DFT results

1. Ti2GeN in P63/mmc, (10-11) surface, ending in half a plane of N over Ge: r2SCAN outward relaxation of surface N atoms relative to the slab center -0.20 angstrom
2. aluminium cyclohexaphosphate (aluminum metaphosphate), (011) facet, outermost layer AlO₃, subsurface P: r2SCAN outward relaxation of surface O atoms relative to the slab center 0.07 angstrom, outward relaxation of surface Al atoms relative to the slab center -0.51 angstrom
3. (102)-oriented SrZnAsF surface in P4/nmm, outermost layer ZnF, subsurface As: r2SCAN outward relaxation of surface Zn atoms relative to the slab center -0.30 angstrom, outward relaxation of surface F atoms relative to the slab center -0.03 angstrom
4. (010)-oriented Ge₂SiS₄ surface in P2₁/c, outermost layer S, subsurface 2 S: r2SCAN+rVV10 outward relaxation of surface S atoms relative to the slab center 0.03 angstrom
5. (111)-oriented vacancy-ordered double perovskite cesium chloroplatinate surface, outermost layer Cs, subsurface 3 Cl: r2SCAN+rVV10 outward relaxation of surface Cs atoms relative to the slab center -0.05 angstrom
6. (110)-oriented beta-selenium(IV) oxide surface, outermost layer O, subsurface SeO: r2SCAN+rVV10 outward relaxation of surface O atoms relative to the slab center 0.40 angstrom
7. Y2AlSi2 in Immm, (001) surface, ending in Y over AlSi2: r2SCAN outward relaxation of surface Y atoms relative to the slab center -0.14 angstrom
8. Cd3Se2S in Cc, (010) surface, ending in Cd2SeS over Cd2Se2: r2SCAN+rVV10 outward relaxation of surface Se atoms relative to the slab center 0.24 angstrom, outward relaxation of surface Cd atoms relative to the slab center -0.49 angstrom, outward relaxation of surface S atoms relative to the slab center 0.13 angstrom
9. (110)-oriented MnSnGeO₆ surface in P4₂nm, outermost layer 2 O, subsurface O: r2SCAN+U outward relaxation of surface O atoms relative to the slab center 0.03 angstrom
10. (101̄1)-oriented Chevrel-phase SrMo₆S₈ surface, outermost layer half a plane of Sr, subsurface S: r2SCAN outward relaxation of surface Sr atoms relative to the slab center -0.58 angstrom
11. (010)-oriented LaIr₂B₂ surface in Fddd, outermost layer B, subsurface LaIr₂: r2SCAN outward relaxation of surface B atoms relative to the slab center -0.13 angstrom
12. (100)-oriented rock salt scandium mononitride surface, outermost layer ScN, subsurface ScN: r2SCAN outward relaxation of surface Sc atoms relative to the slab center -0.06 angstrom, outward relaxation of surface N atoms relative to the slab center -0.06 angstrom